First-principles data

compound; space group; system; method; remark; lowest optical phonon at the zone centre (negative if imaginary) [cm⁻¹]
cubic perovskite SZO; -; -; r²SCAN; -; -63.01
SiSn; Pmma; -2.4% biaxial strain in the (100) plane; GFN1-xTB (tight binding); -; -67.05
orthorhombic intermetallic FeCdIn8; C222, No. 21; -; SevenNet-l3i5 (machine-learned potential); doubtful: it relaxed to a cell whose proportions differ from the given one's by over 8%; 15.63
CO2; P42/mnm; -; LDA; -; -577.1
monoclinic potassium lithium gallium fluoride K4LiGaF8; C2/m, No. 12; -; PET-MAD-S 1.6 (machine-learned potential); -; 80.59
orthorhombic CdPb3SeTe3; Pmmm, No. 47; -3.6% uniaxial strain along [010], other dimensions held; PBEsol; -; 18.32
rhombohedral rubidium potassium tin oxide RbKSn2O3; R-3m, No. 166; +1% biaxial strain in the (0001) plane, other dimensions held; SevenNet-0+D3(BJ) (machine-learned potential); -; 25.72
orthorhombic O7Sc2SiZr; Cmc21, No. 36; -; rigid-ion Morse (force field); -; -149.7
trigonal ordered Nb0.5Ta0.5Al5; P312, No. 149; -; PET-OMat-S (machine-learned potential); -; 127.2
rhombohedral ordered AlAs0.75Sb0.25; R3m, No. 160; +1% biaxial strain in the (0001) plane; PBE; -; 48.63
monoclinic H4MgO4Zn; C2/m, No. 12; -0.75% uniaxial strain along [010]; PBE+D3(BJ); -; 142.2
tetragonal scandium copper zinc silicide Sc2CuZnSi4; P-4m2, No. 115; -; PET-OMAD-S (machine-learned potential); -; 112.5
orthorhombic lead hafnium titanium oxide Pb2HfTiO6; Pmm2, No. 25; -0.5% biaxial strain in the (001) plane; PBEsol; -; 19.72
SnGeO4; Cmmm; +2% biaxial strain in the (001) plane; PBE; doubtful; 128.3
hexagonal ordered TaAs0.5P0.5; P-6m2, No. 187; -; PBEsol; -; 154.1
YCuOS; Pmm2; +0.8% biaxial strain in the (001) plane; MACE-MPA-0 (machine-learned potential); -; 93.15